DFT results

When Ca2TeCl2 (space group #164) is calculated with r²SCAN+D3(BJ), the mean atomic volume is 27.6 Å³/atom.
We ran r2SCAN on Ni4Rh5Cu (space group #123) and found that its mean atomic volume is 12.3 Å³/atom.
When NbMo3Co3 (space group #187) (-2.25% uniaxial strain along [11-20]) is calculated with PET-OMat-S (machine-learned potential), the mean atomic volume is 13.5 Å³/atom.
We ran PBEsol on Y2Si2S7 (space group #12) and found that its mean atomic volume is 23.7 Å³/atom.